Calculated properties

Compound	Space group	Case	Functional	Remark	Work function [eV]
Y4PdCu2Zn	-	(11-20)-cut slab, around 7 Å thick, {110} surface in the parent cubic setting, substitutional Ag on the outermost Cu sites	DFT (PBEsol)	-	3.5
KSrBi	P6_3/mmc, hexagonal	(10-10)-oriented surface, 20.4 Å thin film	GAM	-	3.6
Hf3RuZn2	P4/mmm, tetragonal	(110)-oriented surface, 9.1 Å thin film	N12	-	3.9
Sc6GeTe5	C2/m	(010) surface, 18.3 Å film	hybrid DFT (HSE06)	-	3.1
ZrV2Te6	-	point defect P_Te (next to 2 V and 1 Zr) in a sheet, substitution level 1/18	HISS	doubtful: this k-mesh is coarse for a metal	5.5
La2AlSi	P2_1/m, monoclinic	(100)-oriented surface, 5.8 Å thin film	DFT-LDA	-	3.4
Pd2CuIn4	R-3m, rhombohedral	(10-11)-oriented surface, 7.3 Å thin film	hybrid DFT (HSE06)	-	4.1
GaGe2Sb	I-42d, tetragonal	(110)-oriented surface, 8.4 Å thin film	hybrid DFT (HSE06)	-	4.4
Zr4GeC2As	-	(11-20) film, about 8 Å thick, with Ti for the outermost Zr	hybrid DFT (HSE06)	doubtful	3.9
Ag2F5	C2/c, monoclinic	(110)-oriented surface, 9.6 Å thin film	rev-vdW-DF2	-	7.5
YPd2Ga	Pnma, orthorhombic	(110)-oriented surface, 7.6 Å thin film	DFT-LDA	-	4.2
TiNb5	Cmmm	(100) surface, 6.9 Å film	DFT (r2SCAN)	-	4.6
HfPt8	I4/mmm	(100) surface, 16.8 Å film	DFT (PBEsol)	-	5.3
TaNbW6	Imm2, orthorhombic	(010)-oriented surface, 11.2 Å thin film	hybrid DFT (HSE06)	-	4.8
Ru4Ir	R-3m	(10-11) surface, 6.9 Å film	DFT-LDA	-	4.8
Pt3Pd2Cu	P-3m1, trigonal	(10-10)-oriented surface, 9.4 Å thin film	SCAN+rVV10	-	5.3